{"compound": "Au₂F₈Pt", "space_group": "No. 2", "method": "r2SCAN+rVV10", "G-modulus [GPa]": 19.3, "Young's modulus [GPa]": 50.8, "Poisson's ratio ν": 0.31, "volumetric mass density [g/cm3]": 8.12, "bulk modulus (K) [GPa]": 42.3, "universal anisotropy index A^U": 1.6}
{"compound": "ThGeTe", "space_group": "I4/mmm", "method": "r2SCAN+rVV10", "G-modulus [GPa]": 49.0, "Young's modulus [GPa]": 123, "Poisson's ratio ν": 0.25, "volumetric mass density [g/cm3]": 8.84, "bulk modulus (K) [GPa]": 82.4, "universal anisotropy index A^U": 0.30, "experiment": "ThGeTe (tetragonal): density 8.97 g/cm³ (powder, X-ray density)"}